Formula; Space group; Case; Functional; Remark; Result
an isolated pair of neutral Zn and Lu atoms; -; lowest electronic state found, spin-unrestricted; scalar-relativistic r2SCAN; -; "⟨S²⟩ at 2.4 Å 0.96; ⟨S²⟩ at 2.6 Å 0.93; ⟨S²⟩ at 2.8 Å 0.92"
acetic acid adsorbed on amorphous Si3N4 with 4.3 NH2 and 4.3 NH per nm²; -; coverage 0.86 per nm², intact; HSE06-D3//r2SCAN+rVV10; "not checked against measurements; one small patch, and a learned potential made the glass; the surface is metastable, as it has a lower form"; Ead (negative values indicate attraction to the surface) -1.05 eV
bare (100) face of TiN; -; C atom (bonded to 2 H, N and C) of intact adsorbed BuNH2, adsorbed at a surface density of 0.86 × 10¹⁴ per cm²; PBEsol ΔSCF on r2SCAN+rVV10 geometries; "its lab check passed, but had no case like this; the hole is probably overscreened in this small cell"; C 1s binding energy (referenced to the Fermi level, calibrated to one measured line) 287.29 eV
copper dialuminide; I4/mcm, no. 140; hafnium displaced off-center from the copper lattice site; RPBE + defect scattering theory; "not checked against measurements; a host atom left its site as it relaxed; may depend on the cell's size"; direction-averaged residual resistivity per atomic percent in the dilute limit 13.2 μΩ cm per at.%